Computed values

## Sr10O(AsO4)6 (space group P-6, no. 174)
r²SCAN results
heat of formation: -2.5 eV per atom

## BeS (space group P63/mmc)
HSE06 results
heat of formation: -0.6 eV per atom
measured: BeS (F-43m): formation enthalpy -56.1 kcal/mol (298 K)

## Sr3Cr2O5 (space group Immm, no. 71)
r²SCAN results
heat of formation: -2.6 eV per atom

## Zr4CN3 (space group P63/mmc, no. 194)
r²SCAN results
heat of formation: -1.6 eV per atom